Simulation summary

## BBr3 on the bare copper (111) surface, associative (non-dissociative) adsorption at 1.14 nm⁻²
rev-vdW-DF2 results
remark: at best metastable, as a reacted form is lower in r2SCAN+rVV10
shortest bond from adsorbate Br to surface Cu: 2.58 angstrom